Calculated properties

| Formula | Space group | Theory | Equilibrium volume predicted by a machine-learned interatomic potential [Å^3/atom] | Formation energy from a machine learning potential at its own optimized geometries [eV per atom] | Energy relative to competing phases from a machine-learning potential at its own optimized geometries [meV/atom] |
|---|---|---|---|---|---|
| monoclinic Sc6Ge | P2_1, no. 4 | the learned potential PET-MAD, at its own relaxed structure and not DFT's | 23.20 | -0.297 | 61 |